Simulation summary

## lone W adatom at a square-microfaceted A step on Ru(0001)
r²SCAN+rVV10 results
remark: this method missed its lab check on barriers; the adatom is metastable, as it's lower once it enters or rearranges the surface; the slab's magnetism may be an artefact
Ehrlich-Schwoebel barrier by exchange (descent saddle less terrace saddle): 0.009 eV